Calculations on an O vacancy near the interface of SiO2 on the polar faces of 4H-SiC (model 3) (0.6 Å into the amorphous SiO2 from interface 2, the C face, (000-1), of 4H-SiC against SiO2, at a site bonded to 1 C + 1 Si) with hybrid DFT (HSE06) (remark: one site in one model; shallow levels aren't counted) yield a stable charge state across the 4H-SiC band gap of 0.00 e.